compound, space group, system, method, remark, formation energy [eV]
MgCuAs, "Pnma, No. 62", "Va_Mg^0 defect (9-fold site), relative to the pure elements, supercell of 48 atoms", PBEsol, doubtful, 1.06
KTiS2, "R3m, No. 160", "Va_K^0 defect, relative to the pure elements, supercell of 28 atoms", SevenNet-0 (machine-learned potential), -, 0.63
Ru5CoAl6, "P4/mmm, No. 123", "Va_Ru^0 defect (site 2 of 3), relative to the pure elements, supercell of 24 atoms", MS0, doubtful: it includes the strain energy of another functional's geometry, 1.95
In6Al2P7Sb, "R3m, No. 160", "P_In^0 defect (site 4 of 6), relative to the pure elements, supercell of 48 atoms", SCAN+rVV10, doubtful: it includes the strain energy of another functional's geometry, 1.08
Ca3AuAl3Ge2, "P31m, No. 157", "Ge_Al^0 defect, relative to the pure elements, supercell of 27 atoms", r2SCAN+SOC, doubtful: it includes the strain energy of another functional's geometry, 0.70
CaMg6ZnO8, "P4/mmm, No. 123", "Va_Mg^0 defect (site 3 of 3), relative to the pure elements, supercell of 32 atoms", SevenNet-0 (machine-learned potential), -, 7.05
PdCuZn2, "P4/mmm, No. 123", "Va_Pd^0 defect, relative to the pure elements, supercell of 32 atoms", OFR2, doubtful: it includes the strain energy of another functional's geometry, 1.60
In6NPAs4, "Pm, No. 6", "Va_As^0 defect (site 2 of 4), relative to the pure elements, supercell of 24 atoms", r²SCAN, -, 2.38
MgRh2NiC, "P4/mmm, No. 123", "Va_Mg^0 defect, relative to the pure elements, supercell of 30 atoms", optPBE-vdW, doubtful: it includes the strain energy of another functional's geometry, 3.11
Mg3Al2Si3O12 garnet, -, "Va_O^0 defect, relative to the pure elements, supercell of 80 atoms", HSE06, doubtful: it includes the strain energy of another functional's geometry, 6.16
Pb7Se6Te, "R-3m, No. 166", "Va_Pb^0 defect (site 1 of 4), relative to the pure elements, supercell of 42 atoms", r²SCAN, -, 2.31
H2MnAsO5, C2/c, "neutral O vacancy (next to 1 As and 1 Mn), 36-atom cell, from the pure elements", PBEsol, not the ground state, 2.35
Mn6N, "C2/m, No. 12", "C_i^0 defect, 28-site supercell, μ_Mn at the Mn-rich limit", SOGGA, doubtful: it includes the strain energy of another functional's geometry, -0.02
LaY3O6, "R3, No. 146", "Va_O^0 defect (site 2 of 2), relative to the pure elements, supercell of 30 atoms", r2SCAN+D3(BJ)-ATM, -, 7.00
InGa5Al2P8, "Pm, No. 6", "Va_Ga^0 defect (site 3 of 5), relative to the pure elements, supercell of 32 atoms", PET-MAD-S 1.6 (machine-learned potential), -, 4.56
Al4NP2As, "Pmm2, No. 25", "Va_P^0 defect (site 1 of 2), relative to the pure elements, supercell of 32 atoms", PBEsol, -, 3.44